Simulation summary

## CoWHfSi<sub>2</sub> in I-4m2, No. 119
DFT (PBEsol) results
volume per atom: 14.8 A^3/atom

## V<sub>2</sub>LiNaSe<sub>4</sub> in P2/m, No. 10, +1.5% axial strain along [001] at fixed cross-section
DFT (PBEsol) results
density of states within about 0.2 eV of the Fermi energy: 1.004 states/eV per atom
spin polarization near the Fermi level: 99.57 %
maximum spin magnetic moment on a single atom: 1.856 μ_B
total energy per atom referenced to zero strain: 0.992 meV/atom
uniaxial stress (tension positive): 1.206 GPa

## WMo3 in P2/m, -3% biaxial strain in the (001) plane
PET-MAD-S 1.6 (machine-learned potential) results
total energy per atom referenced to zero strain: 32.16 meV/atom
average in-plane stress (tensile positive): -10.90 GPa

## NbTaO<sub>5</sub> in P2/m, No. 10, under biaxial strain of +1.5% in the (001) plane
DFT (PBE) results
volume per atom: 18.3 A^3/atom

## CoRu<sub>6</sub>Mo<sub>3</sub> in P3m1, No. 156, (0001) plane strained biaxially by -2.25%, remaining dimensions unchanged
DFT (PBEsol) results
density of states within about 0.2 eV of the Fermi energy: 0.966 states/eV per atom
spin polarization near the Fermi level: 1.45 %
maximum spin magnetic moment on a single atom: 1.181 μ_B
total energy per atom referenced to zero strain: 33.09 meV/atom
average in-plane stress (tensile positive): -18.29 GPa

## LiSbTe<sub>2</sub> in P-3m1, No. 164, under uniaxial strain of -3% in the [0001] direction
MACE-MPA-0 (machine-learned potential) results
volume per atom: 28.4 A^3/atom

## Pd<sub>3</sub>CoGeSi<sub>3</sub> in Pm, No. 6
DFT (r2SCAN) results
remark: doubtful: it includes the strain energy of another functional's geometry
formation energy per atom: -0.44 eV per atom

## orthorhombic GeS in Pnma
rev-vdW-DF2 results
calculated bandgap energy: 1.11 eV
measured: band gap = 1.65 eV

## Rb<sub>2</sub>Cs<sub>2</sub>Cl<sub>3</sub>Br in P4mm, No. 99, under biaxial strain of -0.8% in the (100) plane
PET-MAD-S 1.6 (machine-learned potential) results
volume per atom: 33.8 A^3/atom

## Tl<sub>2</sub>V<sub>3</sub>Ti<sub>3</sub>C<sub>2</sub> in P-4m2, No. 115
DFT (PBE) results
formation energy per atom: -0.25 eV per atom

## wurtzite SiGe
SCAN results
calculated minimum direct band gap: 0.768 eV

## TaV<sub>4</sub>CrO<sub>12</sub> in Cmmm, No. 65
DFT (PBE) results
formation energy per atom: -2.40 eV per atom